{"compound": "(10-1)-oriented NaSr2Pd surface", "space_group": "C2/m, No. 12", "method": "DFT (r2SCAN)", "E_surf [J/m²]": 0.3}
{"compound": "Mo24ZnSi7", "space_group": "Im-3, No. 204", "method": "DFT (r2SCAN)", "net magnetization [μ_B/atom]": 0.0}
{"compound": "TiSnO4", "space_group": "Cmmm, No. 65", "method": "DFT (r2SCAN)", "electronic part of the relative permittivity at the r²SCAN level": 5.24}
{"compound": "Sc3GaO6", "space_group": "R-3, No. 148", "method": "DD-r2SCANH with spin-orbit coupling", "calculated VBM–CBM gap [eV]": 7.3}
{"compound": "lyonsite-type Li2Zn2Mo3O12", "method": "r2SCAN+U", "volumetric mass density [g/cc]": 4.44, "decomposition energy ΔEd (compound minus competing phases) [meV/atom]": -2}
{"compound": "BaZnO2", "space_group": "P3121, No. 152", "method": "hybrid DFT (HSE06)", "calculated smallest direct band-gap energy Eg,dir [eV]": 3.96, "calculated SOC-corrected band gap [eV]": 3.93}
{"compound": "LiGa(PO4)F", "space_group": "P-1, No. 2", "method": "DFT (r2SCAN)", "G [GPa]": 61, "Young modulus [GPa]": 153}
{"compound": "Sr2AgZn", "space_group": "Amm2, No. 38", "method": "DFT (r2SCAN)", "formation enthalpy [eV atom⁻¹]": -0.2}